First-principles data

monoclinic Mn2Ru5 (C2/c, #15); DFT-r2SCAN; Ru–Ru nearest-neighbor distance 2.61 angstrom; minimum Mn–Ru interatomic distance 2.62 angstrom
trigonal KScGeBr6 (P-31c, #163); r²SCAN+rVV10; minimum Sc–Br interatomic distance 2.65 angstrom; minimum Ge–Br interatomic distance 2.78 angstrom; minimum K–Br interatomic distance 3.21 angstrom
monoclinic VMo4 (C2/m, #12); DFT-r2SCAN; Mo–Mo nearest-neighbor distance 2.65 angstrom; minimum V–Mo interatomic distance 2.67 angstrom
monoclinic NiAuAs4 (P2_1/c, #14); DFT-r2SCAN; minimum Ni–As interatomic distance 2.37 angstrom; minimum Au–As interatomic distance 2.57 angstrom